Simulation summary

| Formula | Space group | Theory | Remark | Result |
|---|---|---|---|---|
| ZnC2 | P-6m2 | r2SCAN+rVV10 | - | E_form 0.0 eV/atom |
| TiMo2Ga | Fm-3m, cubic | DFT (LDA) | - | density 8.79 g cm⁻³; electronic density of states at the Fermi level N(EF) 1.64 per eV per atom |
| Ta2WFe | Fm-3m | DFT-r2SCAN | the magnetic order is undecided | maximum local magnetic moment 1.66 Bohr magnetons; volume magnetization μ0M 0.00 T; spin polarization ratio at the Fermi energy (absolute value) 0.0 %; FM stabilisation energy against the most favourable competing order -3.2 meV per magnetic atom |
| CsAcGeTe4 | P2_1, monoclinic | r2SCAN+rVV10, at 0 K, by one route | - | Ps 7.1 μC/cm2 |
| BaNi2Ge | Pmmn, orthorhombic | DFT-r2SCAN | - | E_form -0.4 eV/atom |
| K2Mo3As3 | P-6m2 | r2SCAN+rVV10 | - | degree of current spin polarization (negative when minority-spin dominated) 0.0 %; rms Fermi velocity 2.74 10⁵ m/s; lowest plasma frequency ωp along any direction 0.71 eV; resistivity–MFP product 59.7 10⁻¹⁶ Ω m²; best-axis ρλ product 25.8 10⁻¹⁶ Ω m²; ρλ figure of merit along the least favorable axis 173.9 10⁻¹⁶ Ω m² |
| PtSc6Cl10 | P-1 | r2SCAN+rVV10 | - | net magnetization 0.0 Bohr magnetons per atom |
| RbNaHfO3 | Cmcm, orthorhombic | r2SCAN+rVV10 | - | E_form -2.8 eV/atom |
| Ruddlesden-Popper Ba2SnO4 | I4/mmm, tetragonal | a calculation of effective masses (r2SCAN on HSE06's structure, without spin-orbit coupling) | - | r²SCAN mean hole effective mass mh* 2.19 m₀; conduction-band density of states effective mass 0.40 m₀; smallest principal value of the conduction-band effective mass tensor 0.40 m₀; electron effective mass in the heaviest direction 0.42 m₀; energy separation to the next conduction band at the CBM 1.29 eV; DOS effective mass md* for holes 5.69 m₀ |
| SrZn2O3 | Cmc2_1, orthorhombic | DFT-HSE06 | - | net magnetization 0.0 Bohr magnetons per atom |
| BiTaBr2F6 | C2, monoclinic | r2SCAN+rVV10 | - | density 5.95 g cm⁻³; E_hull (compound itself excluded from the hull) 23 meV per atom |
| Ca2Al3Si | R-3m, rhombohedral | DFT-r2SCAN | - | width of the spectral range with hyperbolic behavior 0.00 eV; chroma C* 2; CIELAB L* 81; CIELAB red–green component 1; b* component in CIE L*a*b* color space 1; lowest plasma energy ħω_p over all polarisations 4.70 eV |